{"compound": "rhombohedral Cd3SnSeTe3", "space_group": "R3m", "method": "r2SCAN meta-GGA", "near-Fermi-level density of states (DOS, window half-width ≈ 0.2 eV) [states/eV per atom]": 0.024}